Calculated properties

compound  space group  case  method  remark  result
a single Ru adatom on Cu(111) with Al in a quarter of its top layer  -  -  r2SCAN+rVV10  functionals disagree on its spin; the added element's arrangement is assumed  shortest distance to an Al atom at the transition state of the lowest-barrier hop 2.36 angstrom; elevation above the unadsorbed surface's outermost atom at the activated state of the easiest hop 1.72 angstrom; Bader charge at the saddle point for the most favorable hop -0.50 e; absolute Hirshfeld spin moment of the adatom at the saddle point of the easiest hop 2.02 μ_B
polar orthorhombic HfO2 (space group 29) with a cation-site Ti fraction of 6.25%  -  coherent with the (111) plane of the polar phase at +1% biaxial strain, in its own most stable orientation, one SQS supercell (Hf30Ti2O64)  HSE06 on r2SCAN+rVV10 geometries  not checked against measurements  ΔE relative to the polar Pca2_1 film 0.1 meV per formula unit
Ba4Bi3  I-43d  r2SCAN-relaxed structure  r2SCAN with spin–orbit coupling + Boltzmann transport with a constant mean free path  not checked against measurements; without dispersion, so weakly bound layers or chains may lie too far apart  relative resistivity change in a transverse magnetic field (orbital effect, averaged over three axes, B times mean free path of 100 T nm) 3.3 %; relative resistivity change in a transverse magnetic field (orbital effect, averaged over three axes, B times mean free path of 1000 T nm) 63 %; longitudinal orbital MR (three-axis average, field × mean free path = 100 T nm) 2.3 %; longitudinal orbital MR (three-axis average, field × mean free path = 1000 T nm) 19 %
gas-phase reaction SiH3(NC4H8) → SiH2 + pyrrolidine  -  NC4H8: pyrrolidino  transition-state theory on r2SCAN-D4//PBE0-D3(BJ)  not checked against measurements; the saddle lies below the separated products  log10 of the HPL rate constant k∞ in s⁻¹ at 200 °C -15.1; log10 of the HPL rate constant k∞ in s⁻¹ at 300 °C -10.0; log10 of the HPL rate constant k∞ in s⁻¹ at 400 °C -6.5
Si(100)-2×1:H, with a single H on every dimer atom  -  reaction Si-H* + Ru(C6H6)(chd) → Si-Ru(C6H6)(chd·H)* (Ru(C6H6)(chd) = (benzene)(1,3-cyclohexadiene)ruthenium), 1.18 nm² of surface per supercell  HSE06-D3(BJ)//r2SCAN+rVV10  not checked against measurements  ΔEr for forming the adsorbed products from the non-interacting reactants -0.86 eV
clean RuAl(110)  -  C atom (bonded to 3 C, and to Ru of the surface) of intact adsorbed Pt(MeCp)Me3, surface concentration Γ = 1.00 nm⁻²  RPBE ΔSCF on r2SCAN+rVV10 geometries  not checked against measurements; partly dissociated, with a bond stretched by over 18%; at best metastable, as a reacted form is lower  core-level C 1s binding-energy shift (relative to C bonded to 3 C and Pt in gaseous Pt(MeCp)Me3, after adding the adsorbate-free surface's work function) -1.66 eV
H-terminated Si0.5Ge0.5(100)-(2×1) (one H per dimer atom)  -  reaction Ge-H* + aniline → Ge-NHPh* + H2, supercell area 1.22 nm², p_gas = 10 Pa  transition-state theory on ωB97M-V//r2SCAN+rVV10  r2SCAN+rVV10 missed its lab check on sticking probabilities; from a constrained structure, not a true saddle; one random arrangement of the alloy; with estimated vibrations  log10 of the net rate per site in s⁻¹ at 150 °C, ignoring competing reactions -23.0; log10 of the net rate per site in s⁻¹ at 250 °C, ignoring competing reactions -18.7; log10 of the net rate per site in s⁻¹ at 350 °C, ignoring competing reactions -15.8; log10 of the net rate per site in s⁻¹ at 450 °C, ignoring competing reactions -13.7
Os  P63/mmc  free-standing [2-1-10] nanowire (d = 0.63 nm), 6-atom repeat unit  r²SCAN  its moments are unsure; another spin state competes  maximum atomic magnetic moment 0.00 μ_B